Formula & Symmetry & System & Method & Remark & Result \\
\hline
HgMgSe$_2$ & #160 & As dopant on a Se site (next to 1 Hg and 3 Mg), 25% As substitution & B3LYP & doubtful & total spin magnetic moment of the cell 0.000 μ_B; largest local magnetic moment (spin contribution) 0.000 μ_B \\
K$_2$NbO$_6$Ta & #25 & Zr dopant on a Ta site, 1/4 substitution & PBE & doubtful: the moment doesn't fit the electron count, so bands are partly filled on this k-mesh & total spin magnetic moment of the cell 0.832 μ_B; largest local magnetic moment (spin contribution) 0.056 μ_B \\
MoS$_4$W & #187 & Sb dopant on a Mo site, +2% biaxial strain in the (0001) plane, 1/4 doping & HSE06 & doubtful & total spin magnetic moment of the cell 0.500 μ_B; largest local magnetic moment (spin contribution) 0.110 μ_B \\
LiScS2 & P3m1 & Cl substituting for S (site 6 of 6), 1 in 18 & AM05 & doubtful: the moment doesn't fit the electron count, so bands are partly filled on this k-mesh & total spin magnetic moment of the cell 0.545 μ_B; largest local magnetic moment (spin contribution) 0.165 μ_B \\
CdCl2-type Br$_2$Cd & - & neutral Br interstitial, periodic cell with 36 atoms & r2SCAN+D3(BJ) & - & total spin magnetic moment of the cell 1 μ_B; largest local magnetic moment (spin contribution) 0.385 μ_B \\
theta-Al$_2$O$_3$ & - & F dopant on an O site (site 2 of 3), 8.33% F substitution & PW91 & - & total spin magnetic moment of the cell 0.999 μ_B; largest local magnetic moment (spin contribution) 0.301 μ_B \\
GaAl7N8 & Pm & C substituting for N (site 2 of 8), 12.5% C & PBEsol & doubtful & total spin magnetic moment of the cell 0.233 μ_B; largest local magnetic moment (spin contribution) 0.052 μ_B \\
Al$_4$S$_3$Se & #156 & Cd dopant on an Al site (site 1 of 4), 1/16 substitution & LDA & doubtful: the moment doesn't fit the electron count, so bands are partly filled on this k-mesh & total spin magnetic moment of the cell 0.505 μ_B; largest local magnetic moment (spin contribution) 0.027 μ_B \\
NbO$_8$TaY$_2$ & #5 & neutral Nb-on-Y antisite (site 2 of 2), periodic cell with 24 atoms & RPBE & - & total spin magnetic moment of the cell 2 μ_B; largest local magnetic moment (spin contribution) 0.973 μ_B \\
Mg7ZnO8 & P2/m & Li substituting for Mg (site 3 of 5), 7.14% Li & PBEsol0 & - & total spin magnetic moment of the cell 1 μ_B; largest local magnetic moment (spin contribution) 0.168 μ_B \\
Cd$_3$Se$_2$Te & #156 & Sb dopant on a Te site, 1/4 substitution & HSE06 & doubtful & total spin magnetic moment of the cell 0.000 μ_B; largest local magnetic moment (spin contribution) 0.000 μ_B \\
O$_3$W & #14 & N dopant on an O site (site 2 of 3), 8.33% N substitution & PBEsol & - & total spin magnetic moment of the cell 1 μ_B \\
Cr2MnO4 & I41/amd & Al substituting for Mn, 1 in 4 & LDA & doubtful: the moment doesn't fit the electron count, so bands are partly filled on this k-mesh & total spin magnetic moment of the cell 8.569 μ_B; largest local magnetic moment (spin contribution) 4.546 μ_B \\
GeO$_4$Sn & #31 & neutral Ge vacancy, periodic cell with 24 atoms & PBE & - & total spin magnetic moment of the cell 3.998 μ_B; largest local magnetic moment (spin contribution) 0.728 μ_B \\
Ge$_2$SiSn & #156 & Sb dopant on a Ge site (site 1 of 6), 1/18 substitution & optB88-vdW & doubtful & total spin magnetic moment of the cell 0.238 μ_B; largest local magnetic moment (spin contribution) 0.008 μ_B \\
Cl$_2$CsI & #166 & neutral Cl vacancy, periodic cell with 32 atoms & LDA & - & total spin magnetic moment of the cell 1 μ_B; largest local magnetic moment (spin contribution) 0.295 μ_B \\